First-principles data

r²SCAN predicts that La3YO6 (110) (Ia-3, cubic) (terminated by LaO2 over Y2O2, from the bulk band edges) has a conduction band minimum below the vacuum level of 1.29 eV. r²SCAN gives C_i migration in LaAlO3 (R-3c, rhombohedral) (rhombohedral, q=+4) an E_mig within the (0 0 1) plane of 1.92 eV and an upper bound on the 3D migration barrier of 2.02 eV. r2SCAN with HSE06 band edges predicts that substitutional Dy on the La site in X1-La2SiO5 (site 4e at 0.01 0.12 0.23) (remark: further charges may be stable) has a number of unpaired electrons outside 4f shells in charge state +2 of 0.00, a number of unpaired electrons outside 4f shells in charge state +1 of 1, a number of unpaired electrons outside 4f shells in charge state 0 of 0.00 and a number of unpaired electrons outside 4f shells in charge state -1 of 1. HSE06 gives the (100) surface of Sr2NbMoO6 (C2/m) (ending in Sr2O2 over 2 O, from the bulk band edges) a conduction band minimum below the vacuum level of 0.82 eV. HSE06 gives C2H7N4NaO2 (110) (Pnma, orthorhombic) (terminated by H (out of H4N4) over H (out of NaCHO2), C (out of CHN2), a half layer of H, HN2 (out of CHN2), NaCO2 (out of NaCHO2), H, H3N4 (out of H4N4) and H, from the bulk band edges) a conduction band minimum below the vacuum level of 0.89 eV. r2SCAN+U gives RbMnP2O7 (100) (P21/c, monoclinic) (terminated by O over PO and 2 O) a site-projected magnetic moment of the outermost Mn atoms of 3.33 μB. r2SCAN with HSE06 band edges predicts that substitutional F on the O site in ScAlO3 perovskite (Pnma, orthorhombic) (site 4c at 0.46 0.25 0.62) (remark: further charges may be stable) has a trap level Et − Ev (0/+1) of 5.61 eV and a trap depth Ec − Et (0/+1) of 0.96 eV. r²SCAN gives VNiGe (210) (Pnma, orthorhombic) (terminated by Ge over V) a surface formation energy of 1.80 J m⁻². r2SCAN+rVV10 gives ordered ZnTe0.5Se0.5 (30-1) (Cm, monoclinic) (terminated by ZnTeSe (out of Zn3Te2Se2) over Zn, from the bulk band edges) a conduction band minimum below the vacuum level of 3.94 eV. r²SCAN predicts that Zr4NbC4 (001) (I4/m, tetragonal) (terminated by Zr4NbC4 over Zr4NbC4) has a directionally averaged tensile surface stress of 2.7 N/m. HSE06 gives the Bi–vacancy pair (E center) (V_Si–Bi_Si) in diamond cubic Si (remark: another spin is within 0.1 eV) a total magnetic moment in charge state +1 of 2 μB, a total magnetic moment in charge state 0 of 1 μB and a total magnetic moment in charge state -1 of 2 μB. r²SCAN gives CaPd3P (111) (Aea2, orthorhombic) (terminated by Ca2Pd2 over Pd) a work function of 4.06 eV. r2SCAN+U predicts that the (10-14) surface of CoMnCr2O6 (R3) (ending in O over O, O and 2 Cr and, on the other side, ending in O over 2 O) has a mean surface excess energy per unit area of 1.62 J m⁻² and a mean tensile surface stress averaged over in-plane directions of 2.1 N/m. r2SCAN with HSE06 band edges gives C on Ge's site in type-II clathrate Ge (Fd-3m) (site 8a at 0.12 0.12 0.12, in the growth that favours it most) a defect formation enthalpy with the Fermi energy at midgap of 2.04 eV. r2SCAN+U on a learned potential's paths predicts that O vacancy diffusion in double perovskite BaLaMn2O6 (path: the easiest that leads in all three directions) has a migration energy for three-dimensional diffusion of 2.00 eV. r²SCAN predicts that KTi5Se8 (40-1) (C2/m, monoclinic) (terminated by a half layer of Se over Se and Se) has a work function of 4.50 eV.